DFT results

amorphous phase of In-Ga-Zn-O with 3:2:1 cation stoichiometry, O atom (bonded to 1 In and 2 Ga at 1.83 to 2.08 Å), defect-free quenched configuration #2
functional: LAK on r²SCAN geometries
remark: such values missed their lab check; a learned potential made the glass
quadrupole coupling C_Q of ¹⁷O: 4.70 MHz

amorphous In-Ga-Zn oxide (In:Ga:Zn = 2:2:1), O atom (bonded to 1 In and 2 Ga; 3.38 Å from the defect) at interstitial H (charge -1; as H on metal; nearest metals In at 1.8 Å, Ga at 2.7 Å, In at 2.9 Å, Ga at 3.3 Å and Ga at 3.7 Å)
functional: r2SCAN
remark: such values missed their lab check; a learned potential made the glass; usually not the lowest form at this charge; includes a lasting rearrangement of the glass
quadrupole coupling C_Q of ¹⁷O: -4.95 MHz
field-gradient asymmetry η: 0.66

amorphous In2O3, O atom (bonded to 4 In; 3.58 Å from the defect) at interstitial H (charge +1; as a hydroxyl; nearest metals In at 2.4 Å, In at 2.4 Å, In at 2.8 Å, In at 2.9 Å and In at 3.3 Å)
functional: HSE06 on r²SCAN geometries
remark: such values missed their lab check; a learned potential made the glass
quadrupole coupling C_Q of ¹⁷O: -1.10 MHz

amorphous In-Ga-Zn oxide (In:Ga:Zn = 2:3:1), O atom (bonded to 2 In, 1 Ga and 1 Zn; 3.09 Å from the defect) at an O vacancy (charge +2; the missing O was bonded to 1 In, 1 Ga and 1 Zn; nearest metals In at 2.8 Å, Zn at 2.9 Å, Ga at 3.1 Å, In at 3.3 Å and Ga at 3.5 Å)
functional: r2SCAN
remark: such values missed their lab check; a learned potential made the glass; includes a lasting rearrangement of the glass
quadrupole coupling C_Q of ¹⁷O: -1.96 MHz
field-gradient asymmetry η: 0.84

amorphous InGaZnO₄ with a low mass density of 5.24 g cm⁻³, O atom (bonded to 2 In and 1 Ga; 3.12 Å from the defect) at an O vacancy (charge 0; the missing O was bonded to 1 Ga and 2 Zn; nearest metals Zn at 1.4 Å, Zn at 1.6 Å, Ga at 1.6 Å, Zn at 3.5 Å and Ga at 3.6 Å)
functional: LAK on r²SCAN geometries
remark: such values missed their lab check; a learned potential made the glass
quadrupole coupling C_Q of ¹⁷O: 4.19 MHz

amorphous phase of In-Ga-Zn-O with 5:1:3 cation stoichiometry, O atom (bonded to 1 In, 1 Ga and 2 Zn; 3.41 Å from the defect) at an O vacancy holding one H (charge +1; as H on metal; the missing O was bonded to 1 Ga and 2 Zn; nearest metals Ga at 1.9 Å, Zn at 2.0 Å, Zn at 2.3 Å, In at 3.0 Å and Ga at 3.4 Å)
functional: LAK on r²SCAN geometries
remark: such values missed their lab check; a learned potential made the glass
quadrupole coupling C_Q of ¹⁷O: -4.29 MHz

amorphous In-Ga oxide (In:Ga = 1:2), O atom (bonded to 2 In and 2 Ga; 3.29 Å from the defect) at an O vacancy holding two H (charge +2; as one H on metal and a hydroxyl; the missing O was bonded to 1 In and 2 Ga; nearest metals Ga at 1.8 Å, In at 2.1 Å, Ga at 2.2 Å, In at 3.3 Å and Ga at 3.6 Å)
functional: LAK on r²SCAN geometries
remark: such values missed their lab check; a learned potential made the glass; the structure isn't a minimum in HSE06
quadrupole coupling C_Q of ¹⁷O: -1.57 MHz

Ga₂O₃ with an amorphous structure, O atom (bonded to 3 Ga; 3.82 Å from the defect) at interstitial H (charge +1; as a hydroxyl; nearest metals Ga at 2.5 Å, Ga at 2.6 Å, Ga at 2.9 Å, Ga at 3.0 Å and Ga at 3.3 Å)
functional: HSE06 on r²SCAN geometries
remark: such values missed their lab check; a learned potential made the glass
quadrupole coupling C_Q of ¹⁷O: 5.74 MHz

amorphous phase of In-Ga-Zn-O with 1:4:1 cation stoichiometry, O atom (bonded to 1 In and 3 Ga at 1.87 to 2.56 Å), defect-free quenched configuration #1
functional: r2SCAN
remark: such values missed their lab check; a learned potential made the glass
quadrupole coupling C_Q of ¹⁷O: -2.14 MHz
field-gradient asymmetry η: 0.75

amorphous phase of In-Ga-Zn-O with 5:1:6 cation stoichiometry, O atom (bonded to 3 In; to 4 In without the defect; 3.26 Å from the defect) at an O vacancy (charge 0; the missing O was bonded to 3 In; nearest metals In at 1.3 Å, In at 2.2 Å, In at 3.0 Å, Zn at 3.3 Å and In at 3.3 Å)
functional: LAK on r²SCAN geometries
remark: such values missed their lab check; a learned potential made the glass; includes a lasting rearrangement of the glass
quadrupole coupling C_Q of ¹⁷O: 5.13 MHz

amorphous phase of In-Ga-Zn-O with 2:1:1 cation stoichiometry, O atom (bonded to 2 In, 1 Ga and 1 Zn; 2.93 Å from the defect) at an O vacancy holding two H (charge +2; as one H on metal and a hydroxyl; the missing O was bonded to 4 In; nearest metals In at 2.0 Å, In at 2.3 Å, In at 2.4 Å, In at 2.7 Å and In at 3.6 Å)
functional: r2SCAN
remark: such values missed their lab check; a learned potential made the glass
quadrupole coupling C_Q of ¹⁷O: -2.46 MHz
field-gradient asymmetry η: 0.86

amorphous In-Ga-Zn oxide (In:Ga:Zn = 1:3:2), O atom (bonded to 2 In and 1 Zn at 1.93 to 2.12 Å), defect-free, quenched sample 3
functional: r²SCAN with semicore states
remark: such values missed their lab check; a learned potential made the glass
quadrupole coupling C_Q of ¹⁷O: 4.89 MHz

indium zinc oxide (amorphous, 5 In per 1 Zn), O atom (bonded to 3 In and 1 Zn; 3.10 Å from the defect) at interstitial H (charge -1; as H on metal; nearest metals In at 1.9 Å, In at 2.0 Å, In at 2.2 Å, In at 3.2 Å and Zn at 3.3 Å)
functional: r2SCAN
remark: such values missed their lab check; a learned potential made the glass; usually not the lowest form at this charge
quadrupole coupling C_Q of ¹⁷O: -1.74 MHz
field-gradient asymmetry η: 0.37

amorphous phase of In-Ga-Zn-O with 4:1:1 cation stoichiometry, O atom (bonded to 3 In; 3.60 Å from the defect) at an O vacancy (charge +2; the missing O was bonded to 3 In and 1 Zn; nearest metals In at 2.3 Å, In at 2.4 Å, In at 2.4 Å, Zn at 2.7 Å and Ga at 3.6 Å)
functional: LAK on r²SCAN geometries
remark: such values missed their lab check; a learned potential made the glass; includes a lasting rearrangement of the glass
quadrupole coupling C_Q of ¹⁷O: 4.96 MHz

amorphous In-Zn oxide (In:Zn = 1:1), O atom (bonded to 2 In and 2 Zn; 3.24 Å from the defect) at interstitial H (charge +1; as a hydroxyl; nearest metals Zn at 2.3 Å, Zn at 2.5 Å, In at 2.7 Å, Zn at 2.7 Å and In at 2.9 Å)
functional: HSE06 on r²SCAN geometries
remark: such values missed their lab check; a learned potential made the glass; includes a lasting rearrangement of the glass; the sign means little, as η is near 1
quadrupole coupling C_Q of ¹⁷O: -1.59 MHz

indium gallium oxide (amorphous, 1 In per 1 Ga), O atom (bonded to 1 In and 2 Ga; to 1 In and 3 Ga without the defect; 2.71 Å from the defect) at an O vacancy holding one H (charge +1; as H on metal; the missing O was bonded to 1 In and 2 Ga; nearest metals Ga at 1.7 Å, In at 2.2 Å, Ga at 2.8 Å, In at 3.4 Å and Ga at 3.6 Å)
functional: HSE06 on r²SCAN geometries
remark: such values missed their lab check; a learned potential made the glass; includes a lasting rearrangement of the glass
quadrupole coupling C_Q of ¹⁷O: 5.53 MHz